Simulation summary

HSE06 on r2SCAN geometries run on SiC [F-43m], S on C's site at the antiphase boundary on (110), after sliding sideways from the ideal structure, charge 0 (remark: not checked against measurements; the cell has little or no gap; the reference site may not be converged; the charge may not stay on the guest) finished: segregation energy at the site closest to the fault plane (negative = bound) = -0.328 eV
PBEsol ΔSCF on r2SCAN geometries run on alpha-quartz SiO2, Sn_Si-V_Si complex, charge 0, atom: O with 1 Si at 1.58 Å and 1 Sn at 1.91 Å, 1.9 Å from the defect (remark: such values missed their lab check) finished: O 1s binding energy shift with respect to the pristine bulk = -1.08 eV